* Ti$_5$Al$_2$C$_3$ MAX phase, vanadium replacing aluminum, 1 in every 8 substituted: MACE-MPA-0 (machine-learned potential) substitutional energy 1.91 eV
* tetragonal Nb$_2$TiMoC$_4$ (I-4m2), Fe$_{\mathrm{Mo}}$, 1 in every 4 substituted: r2SCAN meta-GGA substitutional energy 1.69 eV
* MgLaNi2As2 (C2/m), In substituting for Mg, 1 in 4: r2SCAN meta-GGA substitutional energy 1.37 eV
* Mn2CoIn (F-43m), Zn substituting for Co, 1 in 8: N12 (remark: doubtful: it includes the strain energy of another functional's geometry) substitutional energy 0.31 eV
* rock-salt YS (Fm-3m), Te substituting for S, 1 in 16: r2SCAN meta-GGA substitutional energy 2.16 eV
* monoclinic Nb$_3$CrFe$_8$ (Cm), Ru$_{\mathrm{Fe}}$ (site 1 of 4), 1 in every 24 substituted: DFT (PBEsol) (remark: doubtful) substitutional energy 0.26 eV
* cubic In$_2$Ge$_2$O$_7$ (Fd-3m), Sr$_{\mathrm{In}}$, 1 in every 8 substituted: r2SCAN meta-GGA substitutional energy -0.88 eV
* monoclinic Rb$_2$NaInI$_4$ (P2/m), Tl$_{\mathrm{In}}$, 1 in every 4 substituted: SCAN+rVV10 (remark: doubtful: it includes the strain energy of another functional's geometry) substitutional energy -0.42 eV